Calculated properties

crystal	space group	method	remark	ΔHf [eV per atom]
Cd2Mn2SeTe3	P3m1	r2SCAN+rVV10	not the ground state	-0.58
YHfZn4	P4/mmm	mBEEF	doubtful: it includes the strain energy of another functional's geometry	-0.19
tantalum antimonide Ta3Sb	Pm-3n	AM05	-	-0.16
strontium palladium silicide SrPdSi3	I4mm	HSE06 hybrid DFT	-	-0.55